Computed values

ScSb$_{2}$Se$_{2}$S$_{2}$Br (C2/m, #12), -1% [010] uniaxial strain by rVV10 -> mean atomic volume 26 Å³/atom
AlAgMg$_{2}$Se$_{4}$ (I$\bar{4}$2m, #121) by HISS -> mean atomic volume 25 Å³/atom